Simulation summary

## Ni(N,N'-diisopropylacetamidinate)2* → Ni(CH₃CH(CH₂)NC(CH₃)NCH(CH₃)CH₃)(N,N'-diisopropylacetamidinate)* + H* on Al/Ni-terminated NiAl(110) precovered with 1.8 CH₃CH(CH₂)CH₃ per nm², 1.64 nm² cell, iPr-amd: N,N'-diisopropylacetamidinate
harmonic transition-state theory on rev-vdW-DF2 results
remark: this method missed its lab check on clean surfaces' barriers; any barrier to entering the layer is left out; may be too fast, as any rise to the separated fragments isn't counted
log10(s_r) at 300 °C, with s_r the reactive sticking coefficient without blocking by the layer: -3.4

## gaseous TeMe(NEt2), name: (diethylamido)(methyl)tellurium
G0W0@ωB97X-D3(BJ)//ωB97X-D3(BJ) results
remark: not checked against measurements
negative of the energy of occupied level 2 relative to vacuum, counted from the highest, degenerate levels grouped: 8.6 eV
negative of the energy of occupied level 3 relative to vacuum, counted from the highest, degenerate levels grouped: 10.4 eV
negative of the energy of occupied level 4 relative to vacuum, counted from the highest, degenerate levels grouped: 12.0 eV
negative of the energy of occupied level 5 relative to vacuum, counted from the highest, degenerate levels grouped: 12.3 eV
negative of the energy of occupied level 6 relative to vacuum, counted from the highest, degenerate levels grouped: 13.0 eV
negative of the energy of occupied level 7 relative to vacuum, counted from the highest, degenerate levels grouped: 13.9 eV

## hexagonal ZrB₂ (P6/mmm), Sn at an interstitial site
r²SCAN results
remark: not checked against measurements; may not be converged with the cell's size; it pushes an atom of B off its site
dissolution energy of Sn, referenced to bulk Sn: 11.93 eV

## the gas-phase protolysis IrF5I + HI → IrF4I2 + HF
ωB97X-D3(BJ) results
remark: a species has a lower, rearranged form
Ir-I distance (new bond, first product): 2.55 angstrom
Mayer bond order (MBO) of the newly formed Ir–I bond in the first product: 0.87
net atomic charge of Ir in the first product by Hirshfeld partitioning: 0.41 e

## H-passivated Ge(001)-(2×1), reaction GeCl2(g) + H* → GeHCl2* (insertion in a surface bond) at a surface Sn atom next to Ge, 2.56 nm² surface cell
r2SCAN+rVV10 results
remark: not checked against measurements
energy of adsorption before reaction, with negative values for bound states: -0.83 eV
reaction energy from separated reactants to product: -1.32 eV

## rock-salt MgO, Ga–Li complex (Ga_{Mg}–Li_{Mg}), charge -1, spin 1/2, about C2v symmetry, nucleus: O with 5 Mg at 2.02 to 2.10 Å, 2.34 Å from the atom with the most spin, mean of 2 alike
HSE06 results
remark: this charge is never the stable one
smallest-magnitude principal value of the ¹⁷O hyperfine tensor: -114 MHz
principal component of A(¹⁷O) with the second-largest magnitude: -114 MHz
¹⁷O HFC principal value A_ii (greatest in magnitude): -148 MHz
core spin-polarisation contribution to A_iso(¹⁷O): 7.16 MHz

## interstitial O near the interface of SiO2 on the polar faces of 4H-SiC, 0.6 Å into the amorphous SiO2 from interface 2, the C face, (000-1), of 4H-SiC against SiO2, bonded to 2 Si at charge 0, bonded to 2 Si at charge -2
TASK results
remark: one site in one model; includes a wider rearrangement of the stack; its rebonding leaves an atom further out short of a bond; the defect moves or rebonds away from this site; not converged with the cell's size; the same calculation in HSE06 missed its lab check
effective Hubbard correlation energy U of the defect at charge -1: -0.27 eV

## reaction TiCpCl3(g) + 7 SiH2I2(g) → TiSi2(s) + CpH(g) + 7/2 SiI4(g) + 3/2 SiCl2(g) + 13/2 H2(g)
r2SCAN+rVV10//rev-vdW-DF2 results
remark: this method missed its lab check, putting depositions too far uphill
reaction energy (electronic): 3.47 eV
Gibbs reaction energy at 200 °C, all gases at 1 bar each: 1.25 eV
Gibbs reaction energy at 300 °C, all gases at 1 bar each: 0.84 eV
Gibbs reaction energy at 400 °C, all gases at 1 bar each: 0.42 eV

## hexagonal AlTi₂N (P6₃/mmc), vacancy-assisted Sc migration, on the Al sublattice, in a pair with one Al vacancy
optB86b-vdW on r2SCAN geometries results
remark: the same calculation in r2SCAN missed its lab check; an upper bound
diffusion activation energy at constant vacancy concentration: 0.77 eV

## isolated Al adatom on Cu(110) under 3% biaxial tensile strain
r2SCAN+rVV10 results
remark: the adatom is metastable, as it's lower once it enters or rearranges the surface
energy change on exchange with a surface atom: -0.313 eV

## cubic BAs (F4̄3m), Ca replacing B at the coherent twin interface with (111) twin plane, rotational twin, defect charge q = -1
PBEsol on rescaled r2SCAN geometries (VASP) results
remark: not checked against measurements; a lower structure may be missing; uncertain by about 0.005 eV from the potential step across the fault
dopant segregation energy at the site closest to the fault plane, taken from the side of the polar fault with the lower dopant energy, negative values meaning segregation is favored: -0.108 eV
dopant segregation energy at the most favorable site near the fault, taken from the side of the polar fault with the lower dopant energy, negative values meaning segregation is favored: -0.514 eV

## cubic diamond (C), substitutional Ir impurity, charge 0, spin 1/2, about C3v symmetry, nucleus: C with 4 C at 1.50 to 1.56 Å and 1 Ir at 2.50 Å, 2.5 Å from the atom with the most spin, mean of 3 alike
DD-PBE0 on HSE06 geometries results
A_iso(¹³C): -14.1 MHz
¹³C anisotropic hyperfine parameter b (A∥ = a + 2b): 0.68 MHz
Voronoi atomic spin population ρ: 0.004 electrons

## fluorinated wurtzite ZnO (0001) surface carrying 5.6 bridging F atoms per nm², etch step *ZnF + HCl(g) → *ZnF-Cl + H (on 1 F), where Cl is shared with Zn (HCl splitting its H-Cl bond), one Zn whose initial neighbour distances are O 1.93, O 1.93, O 1.94, F 2.07 Å, in a 1.08 nm² cell
HSE06-D3(BJ)//r2SCAN+rVV10 results
remark: the polar slab has an unscreened field
calculated initial thin-slab band gap including surface states: 2.91 eV
vacuum-aligned HOMO level of the starting slab: -7.64 eV
lowest unoccupied level of the slab relative to the vacuum level before reaction: -4.73 eV
calculated HOMO–LUMO gap of the thin slab with the reaction products adsorbed, including surface states: 2.94 eV

## diffusion of Ti along the boundary of a Σ7 (321)[1̄11] symmetric tilt bicrystal of fcc Al
r²SCAN results
remark: this method missed its lab check
energy barrier for Ti interstitial or interstitialcy migration along [1̄11]: 1.34 eV
energy barrier for Ti interstitial or interstitialcy migration along [14̄5]: 1.34 eV

## As on Al's site near the interface of Al2O3 on cation-terminated In0.5Ga0.5As(001), 1.5 Å into the amorphous Al2O3 from interface 1, the upper cation-terminated (001) face of In0.5Ga0.5As against Al2O3, at a site bonded to 4 O
TASK results
remark: one site in one model; shallow levels aren't counted
stable charge from the valence band maximum to the conduction band minimum of In₀.₅Ga₀.₅As: 0.00 e

## Zn_4 cluster on 1L-MoS₂, lowest-energy structure found, unreacted with the surface
PBEsol results
remark: the same calculation in r2SCAN+rVV10 missed its lab check
energy gain per atom on clustering of isolated adatoms (positive if clustering is favourable): 0.34 eV
ΔE for detaching one adatom to infinite separation on the surface: 0.44 eV
energy per metal atom referenced to the bulk phase of the metal: 1.09 eV
average binding energy per atom of the supported cluster, free-atom reference (positive = bound): 0.49 eV
E_frag (2 + 2 atoms, fragments adsorbed): 0.78 eV